DFT results

| formula | case | theory | remark | length of the new N-Cl bond in the product [Å] |
|---|---|---|---|---|
| β-Si3N4(0001) slab capped with 6.0 NH2/nm² and 6.0 NH/nm² | etch step (*N)SiF3 + Cl2(g) → *NCl + SiClF3(g) (Cl2 breaking the last Si-N back bond; once the site has reacted with 2 HF; the site also has a dative bond), 1.50 nm² slab model | r2SCAN+rVV10 | other bonds change too; the reference surface relaxed to a lower form | 1.75 |